{"compound": "B2 ScPt", "system": "(110) surface, 6.9 Å film", "method": "r2SCAN+SOC", "work function φ [eV]": 3.77}
{"compound": "Mg2Y2Cu", "space_group": "Ibam, #72", "system": "(100) surface, 12.7 Å film", "method": "hybrid DFT (HSE06)", "work function φ [eV]": 2.83}